Simulation summary

formula  space group  theory  electronic density of states near the Fermi level (within about 0.2 eV) [states/eV per atom]  average Fermi velocity [10⁵ m/s]
Bi2Pd  Fm-3m  LDA  0.382  8.132